rev-vdW-DF2 run on CrSi2-type TaGe2, (0001) face, 9.0 Å film finished: average DOS within approximately ±0.2 eV of the Fermi level = 0.836 states/eV per atom
r2SCAN meta-GGA run on Hf3As2S3 (space group P-62m, #189) finished: average DOS within approximately ±0.2 eV of the Fermi level = 0.129 states/eV per atom
r2SCAN meta-GGA run on calcium palladium arsenide CaPd2As2 (space group I4/mmm, #139), (100) face, 8.6 Å film (remark: doubtful) finished: average DOS within approximately ±0.2 eV of the Fermi level = 0.414 states/eV per atom
r2SCAN meta-GGA run on Ta-Ru-Co compound Ta2RuCo (space group P4/mmm, #123), (110) face, 6.4 Å film (remark: not the ground state) finished: average DOS within approximately ±0.2 eV of the Fermi level = 0.631 states/eV per atom, spin polarisation of the electronic states near the Fermi level = -0.09 %, maximum site-projected spin moment = 1.652 μ_B